First-principles data

We ran r²SCAN+rVV10 on a surface O atom (bonded to Zn, and to C of the adsorbate; accepting an H bond from O; 0.6 Å above the adsorbate-free surface's top heavy atom) beside intact adsorbed CO on ZnO(0001) (wurtzite, hydroxylated, 5.6 bridging OH/nm²) (0.92 nm⁻² coverage) (remark: the slab has an unscreened polarization field; a bond of the surface opens) and found that its r(O-Zn) is 2.11 Å, its O(surface)-C(adsorbate) bond distance is 1.30 Å and its H-to-acceptor distance in the hydrogen bond received from oxygen is 1.53 Å. We ran r²SCAN+rVV10 on a surface O atom (bonded to Zn and Ga, and to Al of the adsorbate; 1.0 Å below the adsorbate-free surface's top heavy atom) beside the adsorbed product of the step O-H* + O-AlMe(OiPr)* → (O)2Al(OiPr)* + CH4 (earlier: AlMe2(OiPr) monomer binds at O-H and loses Me as CH4) on a-InGaZnO₄ functionalized with OH at 6.9 groups/nm² (0.86 nm⁻² coverage) (remark: one small patch, and a learned potential made the glass; the surface is metastable, as it has a lower form; the product may have lower forms) and found that its r(O-Zn) is 1.88 Å, its r(O-Ga) is 1.91 Å and its O(surface)-Al(adsorbate) bond distance is 1.76 Å.